{"formula": "4H-silicon carbide", "case": "nitrogen–fluorine defect pair (N_C–F_C), 4H polytype, charge -1, spin 1/2, on the hexagonal site of C and the quasi-cubic site of C, about C1 symmetry, nucleus: Si with 3 C at 1.89 to 1.94 Å, 2.97 Å from the atom with the most spin", "xc": "PBEsol on HSE06 geometries", "remark": "the isotropic part lacks core polarization", "²⁹Si isotropic hyperfine coupling constant [MHz]": -240, "axial component b of the ²⁹Si hyperfine tensor (A∥ = a + 2b) [MHz]": -15.8}
{"formula": "gaseous Hf(NMe2)4", "case": "name: tetrakis(dimethylamido)hafnium (TDMAH)", "xc": "ωB97M-V without VV10//ωB97X-D3(BJ)", "remark": "not checked against measurements", "orientationally averaged static electronic polarizability [Å^3]": 27.3}
{"formula": "freestanding ZrO2 membrane with (111) faces and 5 cation layers, derived from the monoclinic P21/c polymorph", "case": "bare slab subjected to a biaxial strain of -3%", "xc": "r2SCAN+rVV10", "remark": "not checked against measurements", "in-plane stress along the 7.11 Å cell edge in the bulk crystal at the same strain (tensile positive) [GPa]": -12.56, "in-plane normal stress of the equally strained bulk transverse to the 7.11 Å lattice vector (positive in tension) [GPa]": -7.62, "in-plane shear stress along the 7.11 Å cell axis (absolute value, bulk reference at the same strain) [GPa]": 2.37, "surface stress along the 7.11 Å cell edge (tensile positive) [N/m]": 4.64, "surface stress perpendicular to the 7.11 Å cell edge (tensile positive) [N/m]": 0.86, "magnitude of the surface shear stress along the 7.11 Å cell edge [N/m]": 1.94}
{"formula": "AgAuZn2", "sg": "Fm-3m", "xc": "RPBE", "length of lattice vector a [Å]": 6.441, "observed": "a = 6.294 Å (L2_1 Cu2MnAl type, slow cooled to room temperature)"}
{"formula": "fluorinated silicate glass (SiOF) containing 7 at.% F (Si36F8O68 cell)", "case": "reaction Si-F + H2O → Si-OH + HF of one molecule with one Si-F bond, minimum from a search over such bonds", "xc": "r2SCAN on r2SCAN+rVV10 geometries", "remark": "barely checked against measurements; the glass is a bond-switching model; probably about 0.2 eV too low, to judge by coupled cluster on molecules", "transition state energy ETS (referenced to the free gas and pristine glass) [eV]": 0.82}
{"formula": "AgZr2", "sg": "I4/mmm, tetragonal", "case": "relaxed using the r2SCAN functional", "xc": "HSE06", "ballistic conductance per unit area across the (001) plane [×10¹⁵ S/m²]": 0.366, "ballistic conductance per unit area across the (100) plane [×10¹⁵ S/m²]": 0.389, "ballistic conductance per unit area across the (110) plane [×10¹⁵ S/m²]": 0.371, "ballistic conductance per unit area across the (101) plane [×10¹⁵ S/m²]": 0.384, "ballistic conductance per unit area across the (111) plane [×10¹⁵ S/m²]": 0.374}
{"formula": "low-density amorphous InGaZnO4 (5.53 g/cm³)", "case": "In atom (with a share of the trapped electrons; neighbours O at 2.08, 2.12, 2.13 and 2.22 Å; nearest metal In at 2.88 Å; 3.37 Å from the defect) at interstitial H (charge -1; as a hydroxyl; nearest metals In at 2.5 Å, Ga at 2.5 Å, Ga at 2.6 Å, Zn at 2.6 Å and In at 3.1 Å)", "xc": "r2SCAN", "remark": "such values missed their lab check, which had only other elements; a learned potential made the glass; metals trap two of the electrons, and in HSE06 such forms are almost never as stable as charge +1; includes a lasting rearrangement of the glass", "¹¹⁵In C_Q [MHz]": -157, "electric field gradient asymmetry parameter": 0.53}
{"formula": "aqueous cleavage of the B-O bond of B(OH)2-OSi(OH)3 (a cluster model of borosilicate glass) by HF2⁻ with NH4⁺", "case": "microsolvated by 3 additional H2O, c(preassociated etchant) = 1 mol/L, associative path", "xc": "ωB97M-V/SMD//B3LYP-D4", "remark": "this method missed its lab check", "electronic energy of the product complex relative to the isolated reactants [kJ mol⁻¹]": -89.7}
{"formula": "the gas-phase reaction Sn(NH2)3(NMe2) → Sn(NH2)2(NMe2) + NH2", "xc": "a collision-limit estimate on ωB97M-V//PBE0-D3(BJ)", "remark": "not checked against measurements", "log10 of an upper bound on the high-pressure rate constant in s⁻¹ at 200 °C": -14.6, "log10 of an upper bound on the high-pressure rate constant in s⁻¹ at 300 °C": -8.8, "log10 of an upper bound on the high-pressure rate constant in s⁻¹ at 400 °C": -4.7}
{"formula": "gaseous Hf(OMe)4(CO)⁻", "case": "doublet, anion of: carbonyltetramethoxohafnium", "xc": "ωB97X-D3(BJ)", "highest single-ligand methoxide spin population (Hirshfeld analysis)": 0.02, "Hirshfeld Nα − Nβ for the carbonyl ligand": 0.73}
{"formula": "gaseous BCl(OtBu)⁻", "case": "in loosely held pieces, anion of: (tert-butoxo)chloroboron", "xc": "ωB97M-V//ωB97X-D3(BJ)", "ground state multiplicity M": 1}
{"formula": "NiAs-type niobium monosulfide", "case": "relaxed using the r2SCAN functional", "xc": "r2SCAN", "remark": "the lattice has imaginary phonons at 295 K in one or more functionals", "a-axis ρ₀λ figure of merit in the constant-mean-free-path approximation [×10⁻¹⁶ Ω m²]": 7.63, "resistivity–mean free path product for transport along c, constant-λ approximation [×10⁻¹⁶ Ω m²]": 8.54, "ρλ product (constant mean free path, from the direction-averaged conductivity) [×10⁻¹⁶ Ω m²]": 7.91}
{"formula": "β-Ga2O3", "sg": "C2/m", "case": "Co on Ga's site, octahedral Ga site, neutral", "xc": "HSE06", "on-site IFC of Co (softest axis) [eV/Å²]": 26.3, "on-site IFC of Co (intermediate axis) [eV/Å²]": 29.7, "on-site spring constant k_max of cobalt in the direction of greatest stiffness [eV/Å²]": 29.7}
{"formula": "layered hexagonal (held flat) Al0.75Sc0.25N with Zr on 6.25% of the cation sites and compensating vacancies on 2.08% of the cation sites", "case": "stress-free, one quasi-random Al32Sc12Zr3N48 cell", "xc": "r2SCAN+rVV10", "remark": "not checked against measurements", "energy relative to the wurtzite phase [meV per formula unit]": 85.1}
{"formula": "gaseous RuO", "case": "name: ruthenium monoxide", "xc": "B2GP-PLYP-D3(BJ)//ωB97X-D3(BJ)", "remark": "not checked against measurements; a ground state's spin is unsure", "adiabatic IP [eV]": 8.44}
{"formula": "balanced reaction Mo(CH2CHCH2)4(g) + 2 CH3OH(g) ⟶ Mo(s) + 2 HCHO(g) + 4 CH3CHCH2(g)", "xc": "CCSD(T) with measured sublimation enthalpies", "change in enthalpy on reaction, ΔH, at 298 K [eV]": -0.62}
{"formula": "fluorinated α-Al2O3(1-102), with 8.2 terminal F and 8.2 bridging F per nm²", "case": "surface Al atom (bonded to 3 F and 3 O; 1.6 Å below the surface's top heavy atom; one of 10 alike)", "xc": "PBEsol ΔSCF on r2SCAN+rVV10 geometries", "remark": "its lab check passed, but had no case like this; the surface is metastable, as it has a lower form; its calibration, in a metal, may not carry over", "Al 2p3/2 core-electron binding energy (CEBE) relative to vacuum after calibration to a single measured line [eV]": 84.04}
{"formula": "amorphous SiO2 with 4.1 OH/nm²", "case": "reaction O-H* + Ta(NMe2)5 → O-Ta(NMe2)4* + HNMe2 (Ta(NMe2)5 = pentakis(dimethylamido)tantalum) at a full inhibitor layer of (dimethylamino)trimethylsilane (bound by SiMe3(NMe2) + H* → SiC3H9* + C2H7N; 2.8 per nm²), 1.45 nm² periodic slab model", "xc": "r2SCAN+rVV10", "remark": "one patch of a glass that a learned potential made; the slab has a lower form", "qB(reacting O, TS) from Bader charge analysis [e]": -1.58, "qB(reacting H, TS) from Bader charge analysis [e]": 0.41, "qB(reacting Ta, TS) from Bader charge analysis [e]": 2.65, "qB(reacting N, TS) from Bader charge analysis [e]": -1.12}
{"formula": "CuAu-ordered AlAs2Ga", "sg": "P-4m2, tetragonal", "case": "beryllium dopant on a gallium site, ordered alloy", "xc": "r2SCAN", "Bader charge on Be for defect charge state q = -1 [e]": 1.58}
{"formula": "isolated system of one neutral potassium atom and one neutral selenium atom", "case": "Se → K (at rest), vs. E_lab, classical scattering on the repulsive part of V(r), lowest state found", "xc": "scalar-relativistic r2SCAN", "remark": "not checked against measurements", "nuclear stopping cross section per target atom at a projectile energy of 302 eV [eV Å²]": 537, "nuclear stopping cross section per target atom at a projectile energy of 906 eV [eV Å²]": 945, "nuclear stopping cross section per target atom at a projectile energy of 3020 eV [eV Å²]": 1520, "nuclear stopping cross section per target atom at a projectile energy of 9059 eV [eV Å²]": 2230}
{"formula": "intralayer Co interstitial in free-standing monolayer 2H-MoSe2", "xc": "r2SCAN+rVV10", "remark": "the same atoms are lower as another defect; such values missed their lab check", "trap level Et − Ev (0/+) [eV]": 0.03, "trap depth Ec − Et (0/+) [eV]": 1.54, "ε(+1/0) vs. vacuum [eV]": -5.55, "trap level Et − Ev (-/0) [eV]": 1.07, "trap depth Ec − Et (-/0) [eV]": 0.50, "ε(0/-1) vs. vacuum [eV]": -4.51}
{"formula": "a-Si3N4 with 4.3 NH2/nm² and 4.3 NH/nm²", "case": "reaction N-H* + Ru(tmm)(CO)3 → N-Ru(CO)3(tmm·H)* (Ru(tmm)(CO)3 = tricarbonyl(trimethylenemethane)ruthenium) at a full inhibitor layer of methanesulfonic acid (bound by MeSO3H + NH2* → CH3SO3* + NH3; 3.4 per nm²), less one molecule per cell,, surface cell area 1.16 nm², p = 10 Pa", "xc": "transition-state theory on rev-vdW-DF2//r2SCAN+rVV10", "remark": "not checked against measurements; its edge-sharing tetrahedra may be unusually reactive; one patch of a glass that a learned potential made; the slab has a lower form; with estimated vibrations", "log10 of the forward rate constant from the adsorbed state (s⁻¹) at 250 °C": -5.8}
{"formula": "glassy HfAl2O5", "case": "reaction Hf-O + HF → Hf-F + H-O of one molecule with one Hf-O bond, at one 2.07 Å bond picked for a low product, with the attacked Hf bonded to 7 O, and the leaving O to 2 Al and 1 Hf at angles of 103° and 104° to the bond", "xc": "r2SCAN+rVV10", "remark": "this method missed its lab check on reaction energies; a learned potential made the glass; other bonds change too; the search is unsure in glasses with a metal; the molecule splits at another bond first; the attacked bond doesn't fully break", "ΔrE relative to the infinitely separated molecule and glass, negative if exoergic [eV]": -1.45}
{"formula": "oxidation by aqueous Br2 of the Si–Si bond in silicon modeled as a Si(SiH3)F2–SiH3 cluster", "case": "3 additional explicit water molecules, 1 M etchant, single-step oxidation", "xc": "r2SCAN-D4/SMD//B3LYP-D4", "remark": "this method missed its lab check", "Gibbs energy of activation at 25 °C taken as the largest increase from the reactants or any preceding minimum [kJ mol⁻¹]": 63.5, "log10 of the reaction rate per bond in 1/s from the Eyring equation at 25 °C with 1 M etchant": 1.7}